{"formula": "Pt3In", "sg": "P63/mmc", "xc": "r2SCAN meta-GGA", "phonon resistivity ρph perpendicular to c at T = 300 K [μΩ-cm]": 54.98, "phonon-limited resistivity along the c axis at 300 K [μΩ-cm]": 24.29, "electron-phonon coupling parameter": 0.468, "mean free path le of conduction electrons at 300 K [nm]": 3.815}
{"formula": "Ba2ZnAl", "sg": "No. 160", "xc": "r2SCAN meta-GGA", "phonon resistivity ρph perpendicular to c at T = 300 K [μΩ-cm]": 95.98, "phonon-limited resistivity along the c axis at 300 K [μΩ-cm]": 204.7, "electron-phonon coupling parameter": 0.699, "mean free path le of conduction electrons at 300 K [nm]": 2.913}
{"formula": "Ta4InGeN2", "sg": "No. 187", "xc": "r2SCAN meta-GGA", "phonon resistivity ρph perpendicular to c at T = 300 K [μΩ-cm]": 51.35, "phonon-limited resistivity along the c axis at 300 K [μΩ-cm]": 198.3, "electron-phonon coupling parameter": 1.308, "mean free path le of conduction electrons at 300 K [nm]": 2.119}
{"formula": "YPtGe3", "sg": "No. 107", "xc": "r2SCAN meta-GGA", "phonon resistivity ρph perpendicular to c at T = 300 K [μΩ-cm]": 29.52, "phonon-limited resistivity along the c axis at 300 K [μΩ-cm]": 82.62, "electron-phonon coupling parameter": 0.685, "mean free path le of conduction electrons at 300 K [nm]": 5.526}
{"formula": "SrHfCu4Al2", "sg": "No. 187", "case": "at the lattice parameters of CaHfCu4Al2", "xc": "r2SCAN meta-GGA", "phonon resistivity ρph perpendicular to c at T = 300 K [μΩ-cm]": 18.26, "phonon-limited resistivity along the c axis at 300 K [μΩ-cm]": 101.9, "electron-phonon coupling parameter": 0.306, "mean free path le of conduction electrons at 300 K [nm]": 7.154}
{"formula": "Ti6GaSn2", "sg": "No. 189", "xc": "r2SCAN meta-GGA", "phonon resistivity ρph perpendicular to c at T = 300 K [μΩ-cm]": 134.8, "phonon-limited resistivity along the c axis at 300 K [μΩ-cm]": 25.69, "electron-phonon coupling parameter": 0.324, "mean free path le of conduction electrons at 300 K [nm]": 3.975}
{"formula": "Pt2CdGa", "sg": "No. 123", "xc": "r2SCAN meta-GGA", "phonon resistivity ρph perpendicular to c at T = 300 K [μΩ-cm]": 7.378, "phonon-limited resistivity along the c axis at 300 K [μΩ-cm]": 5.818, "electron-phonon coupling parameter": 0.279, "mean free path le of conduction electrons at 300 K [nm]": 22.90}
{"formula": "Nb4InC2S", "sg": "P-6m2", "xc": "r2SCAN meta-GGA", "phonon resistivity ρph perpendicular to c at T = 300 K [μΩ-cm]": 20.04, "phonon-limited resistivity along the c axis at 300 K [μΩ-cm]": 107.3, "electron-phonon coupling parameter": 0.476, "mean free path le of conduction electrons at 300 K [nm]": 5.539}
{"formula": "MoPd3", "sg": "No. 194", "xc": "r2SCAN meta-GGA", "phonon resistivity ρph perpendicular to c at T = 300 K [μΩ-cm]": 13.66, "phonon-limited resistivity along the c axis at 300 K [μΩ-cm]": 99.33, "electron-phonon coupling parameter": 0.370, "mean free path le of conduction electrons at 300 K [nm]": 6.091}
{"formula": "CaZnSi3", "sg": "No. 107", "xc": "DFT (PBEsol)", "phonon resistivity ρph perpendicular to c at T = 300 K [μΩ-cm]": 12.93, "phonon-limited resistivity along the c axis at 300 K [μΩ-cm]": 90.09, "electron-phonon coupling parameter": 0.737, "mean free path le of conduction electrons at 300 K [nm]": 7.024}
{"formula": "VRh3", "sg": "No. 194", "xc": "DFT (PBEsol)", "phonon resistivity ρph perpendicular to c at T = 300 K [μΩ-cm]": 12.17, "phonon-limited resistivity along the c axis at 300 K [μΩ-cm]": 10.26, "electron-phonon coupling parameter": 0.277, "mean free path le of conduction electrons at 300 K [nm]": 9.762}
{"formula": "ZrAuZn", "sg": "P63/mmc", "xc": "r2SCAN meta-GGA", "phonon resistivity ρph perpendicular to c at T = 300 K [μΩ-cm]": 48.14, "phonon-limited resistivity along the c axis at 300 K [μΩ-cm]": 13.98, "electron-phonon coupling parameter": 0.570, "mean free path le of conduction electrons at 300 K [nm]": 4.690}
{"formula": "MgTiPt6", "sg": "No. 123", "xc": "r2SCAN meta-GGA", "phonon resistivity ρph perpendicular to c at T = 300 K [μΩ-cm]": 17.51, "phonon-limited resistivity along the c axis at 300 K [μΩ-cm]": 22.17, "electron-phonon coupling parameter": 0.319, "mean free path le of conduction electrons at 300 K [nm]": 7.320}
{"formula": "ordered Hf0.5Zr0.5PdCuAl", "sg": "No. 115", "xc": "r2SCAN meta-GGA", "phonon resistivity ρph perpendicular to c at T = 300 K [μΩ-cm]": 37.21, "phonon-limited resistivity along the c axis at 300 K [μΩ-cm]": 37.73, "electron-phonon coupling parameter": 0.494, "mean free path le of conduction electrons at 300 K [nm]": 4.956}
{"formula": "SrAgNiZn", "sg": "No. 160", "xc": "r2SCAN meta-GGA", "remark": "doubtful", "phonon resistivity ρph perpendicular to c at T = 300 K [μΩ-cm]": 16.02, "phonon-limited resistivity along the c axis at 300 K [μΩ-cm]": 83.12, "electron-phonon coupling parameter": 0.403, "mean free path le of conduction electrons at 300 K [nm]": 7.748}
{"formula": "HfZrB4", "sg": "P6/mmm", "xc": "r2SCAN meta-GGA", "phonon resistivity ρph perpendicular to c at T = 300 K [μΩ-cm]": 4.803, "electron-phonon coupling parameter": 0.131, "mean free path le of conduction electrons at 300 K [nm]": 45.90}
{"formula": "Ti5CuAl4", "sg": "P4/mmm", "xc": "r2SCAN meta-GGA", "phonon resistivity ρph perpendicular to c at T = 300 K [μΩ-cm]": 19.29, "phonon-limited resistivity along the c axis at 300 K [μΩ-cm]": 49.61, "electron-phonon coupling parameter": 0.329, "mean free path le of conduction electrons at 300 K [nm]": 5.418}
{"formula": "TiNbP2", "sg": "No. 160", "case": "at the lattice parameters of ScNbP2", "xc": "DFT (PBEsol)", "phonon resistivity ρph perpendicular to c at T = 300 K [μΩ-cm]": 52.18, "phonon-limited resistivity along the c axis at 300 K [μΩ-cm]": 42.04, "electron-phonon coupling parameter": 0.569, "mean free path le of conduction electrons at 300 K [nm]": 2.984}
{"formula": "RuPt", "sg": "No. 164", "xc": "DFT (PBEsol)", "phonon resistivity ρph perpendicular to c at T = 300 K [μΩ-cm]": 12.27, "phonon-limited resistivity along the c axis at 300 K [μΩ-cm]": 23.40, "electron-phonon coupling parameter": 0.716, "mean free path le of conduction electrons at 300 K [nm]": 4.236}
{"formula": "Ta2NiAl3", "sg": "No. 194", "xc": "r2SCAN meta-GGA", "phonon resistivity ρph perpendicular to c at T = 300 K [μΩ-cm]": 31.56, "phonon-limited resistivity along the c axis at 300 K [μΩ-cm]": 9.517, "electron-phonon coupling parameter": 0.145, "mean free path le of conduction electrons at 300 K [nm]": 13.51}
{"formula": "MgSrPdAg", "sg": "No. 160", "xc": "r2SCAN meta-GGA", "phonon resistivity ρph perpendicular to c at T = 300 K [μΩ-cm]": 7.039, "phonon-limited resistivity along the c axis at 300 K [μΩ-cm]": 15.96, "electron-phonon coupling parameter": 0.203, "mean free path le of conduction electrons at 300 K [nm]": 19.13}
{"formula": "CuNi4Al5", "sg": "P4/mmm", "xc": "r2SCAN meta-GGA", "phonon resistivity ρph perpendicular to c at T = 300 K [μΩ-cm]": 6.204, "phonon-limited resistivity along the c axis at 300 K [μΩ-cm]": 8.050, "electron-phonon coupling parameter": 0.265, "mean free path le of conduction electrons at 300 K [nm]": 17.97}
{"formula": "Y3AgZn3Si2", "sg": "No. 189", "xc": "r2SCAN meta-GGA", "phonon resistivity ρph perpendicular to c at T = 300 K [μΩ-cm]": 56.94, "phonon-limited resistivity along the c axis at 300 K [μΩ-cm]": 21.44, "electron-phonon coupling parameter": 0.182, "mean free path le of conduction electrons at 300 K [nm]": 10.47}
{"formula": "LaScTe", "sg": "No. 129", "xc": "r2SCAN meta-GGA", "phonon resistivity ρph perpendicular to c at T = 300 K [μΩ-cm]": 32.71, "phonon-limited resistivity along the c axis at 300 K [μΩ-cm]": 57.72, "electron-phonon coupling parameter": 0.242, "mean free path le of conduction electrons at 300 K [nm]": 6.173}
{"formula": "HfSb2", "sg": "No. 129", "xc": "r2SCAN meta-GGA", "phonon resistivity ρph perpendicular to c at T = 300 K [μΩ-cm]": 25.07, "phonon-limited resistivity along the c axis at 300 K [μΩ-cm]": 158.3, "electron-phonon coupling parameter": 0.647, "mean free path le of conduction electrons at 300 K [nm]": 6.498}
{"formula": "Sr2RhZn", "sg": "No. 160", "xc": "r2SCAN meta-GGA", "phonon resistivity ρph perpendicular to c at T = 300 K [μΩ-cm]": 14.85, "phonon-limited resistivity along the c axis at 300 K [μΩ-cm]": 21.62, "electron-phonon coupling parameter": 0.241, "mean free path le of conduction electrons at 300 K [nm]": 11.05}
{"formula": "Ba4CuZn", "sg": "No. 123", "case": "at the lattice parameters of Ba4AgZn", "xc": "DFT (PBEsol)", "phonon resistivity ρph perpendicular to c at T = 300 K [μΩ-cm]": 62.31, "phonon-limited resistivity along the c axis at 300 K [μΩ-cm]": 92.49, "electron-phonon coupling parameter": 0.614, "mean free path le of conduction electrons at 300 K [nm]": 2.982}
{"formula": "YLiAu4", "sg": "No. 160", "case": "at the lattice parameters of YPdAu4", "xc": "DFT (PBEsol)", "phonon resistivity ρph perpendicular to c at T = 300 K [μΩ-cm]": 55.62, "phonon-limited resistivity along the c axis at 300 K [μΩ-cm]": 99.62, "electron-phonon coupling parameter": 0.470, "mean free path le of conduction electrons at 300 K [nm]": 4.598}
{"formula": "ZrVCu2Ge4", "sg": "P4mm", "case": "on the lattice of NbVCu2Ge4", "xc": "DFT (PBEsol)", "phonon resistivity ρph perpendicular to c at T = 300 K [μΩ-cm]": 24.05, "phonon-limited resistivity along the c axis at 300 K [μΩ-cm]": 56.52, "electron-phonon coupling parameter": 0.185, "mean free path le of conduction electrons at 300 K [nm]": 11.89}
{"formula": "Hf4GeSi", "sg": "I422", "xc": "r2SCAN meta-GGA", "phonon resistivity ρph perpendicular to c at T = 300 K [μΩ-cm]": 35.81, "phonon-limited resistivity along the c axis at 300 K [μΩ-cm]": 14.45, "electron-phonon coupling parameter": 0.297, "mean free path le of conduction electrons at 300 K [nm]": 9.534}
{"formula": "Ti2CuAl8", "sg": "No. 123", "xc": "r2SCAN meta-GGA", "phonon resistivity ρph perpendicular to c at T = 300 K [μΩ-cm]": 27.05, "phonon-limited resistivity along the c axis at 300 K [μΩ-cm]": 32.25, "electron-phonon coupling parameter": 0.430, "mean free path le of conduction electrons at 300 K [nm]": 5.329}
{"formula": "HfV2Ga4", "sg": "No. 139", "xc": "r2SCAN meta-GGA", "phonon resistivity ρph perpendicular to c at T = 300 K [μΩ-cm]": 40.48, "phonon-limited resistivity along the c axis at 300 K [μΩ-cm]": 39.65, "electron-phonon coupling parameter": 0.204, "mean free path le of conduction electrons at 300 K [nm]": 8.234}